* Au5Sn (R32), +1.6% biaxial strain in the (10-10) plane, other dimensions held: MACE-MPA-0 (machine-learned potential) strain-induced change in total energy 6.157 meV per atom, direction-averaged in-plane stress σip (positive for tension) 3.095 GPa
* ordered Al1.5Ga0.5O3 (R3), +2% biaxial strain in the (0001) plane, other dimensions held: GGA-PBEsol directionally averaged hole effective mass (harmonic mean) 2.071 mₑ, strain-induced change in total energy 12.28 meV per atom, direction-averaged in-plane stress σip (positive for tension) 11.15 GPa
* wurtzite InAs (P6_3mc): PET-MAD-S 1.6 (machine-learned potential) lowest zone-center optical phonon frequency (negative if imaginary) 49.06 cm^-1
* HfGeSi (C2/c): PET-OMat-S (machine-learned potential) average volume per atom 17.1 A^3/atom
* LaBiFe2O6 (R3), -0.8% biaxial strain in the (0001) plane: GGA-PBEsol (remark: doubtful: the cells may be in different spin or electronic states, so their differences needn't come from the stated change) average DOS within approximately ±0.2 eV of the Fermi level 0.416 states/eV per atom, spin polarization near the Fermi level -98.44 %, largest on-site spin moment 3.215 μ_B, strain-induced change in total energy 1.407 meV per atom, direction-averaged in-plane stress σip (positive for tension) -1.181 GPa
* MgCaCl4 (P2/m): HSE06@PBE calculated band gap Eg 6.44 eV
* ordered Cd0.75Zn0.25Te (P3m1): HSE06@PBE calculated band gap Eg 1.32 eV
* ordered Ta1.5Nb0.5O5 (Pm), +1.5% uniaxial strain along [001]: PET-OMat-S (machine-learned potential) average volume per atom 14.3 A^3/atom
* ordered W0.25Mo0.75S2 (P-6m2): LAK calculated lowest direct bandgap 1.717 eV
* YSc4N5 (I4/mmm): PET-OMat-S (machine-learned potential) K0 182 GPa
* ordered Cd0.5Zn0.5WO4 (P2), -1.2% uniaxial strain along [100]: GGA-PBEsol (remark: doubtful) directionally averaged hole effective mass (harmonic mean) 1.055 mₑ
* Y2GeSiO7 (Cm): GGA-PBE formation energy from the elements -2.93 eV atom⁻¹
* YLuO3 (P3m1), P3m1 order with 33% unlike pairs: GGA-PBE formation energy from the elements -3.49 eV atom⁻¹
* Ge2SbAlTe5 (P3m1), at 1.5 GPa: DFT-LDA average volume per atom 26.0 A^3/atom
* rutile WO2 (P42/mnm): GGA-PBE average DOS within approximately ±0.2 eV of the Fermi level 0.248 states/eV per atom
* Si2CGe (P3m1): r²SCAN lowest zone-center optical phonon frequency (negative if imaginary) 117.1 cm^-1